Formula; Symmetry; System; Functional; Remark; Result
ruthenium monosilicide; P63/mmc, No. 194; -; r²SCAN; -; V/N 14.1 A^3/atom
La6C2InSb; Fm-3m; -; HSE06; -; "isotropic Poisson ratio (VRH) 0.215; polycrystalline longitudinal sound velocity 4.460 km/s; speed of sound (shear waves, polycrystal) 2.688 km/s; Debye temperature Θ_D from the average sound velocity 290.2 K"
C6H8As2; P21/c, No. 14; under an applied pressure of 8 GPa; r²SCAN; -; theoretical energy band gap 0.89 eV
ordered Al0.5Ga0.5Te; P4/nmm, No. 129; (001) in-plane biaxial strain of -1.5%, no out-of-plane cell relaxation; GGA-PBEsol; doubtful: the k-mesh, or the interpolation on it, may be too coarse; density of states N(E) averaged over approximately E_F ± 0.2 eV 0.423 states/eV per atom